Simulation summary

Calculations on the solute element W at the (111)-oriented free surface of Rh [Fm-3m, cubic] (unreconstructed stepped (332) slab, type-B close-packed step edge with a triangular microfacet, terraces 12.3 Å across, terrace-adsorbed W in the fcc hollow position, 8.0 Å of step per adatom) with PBEsol yield an atomic magnetic moment of tungsten of 0.0 μ_B.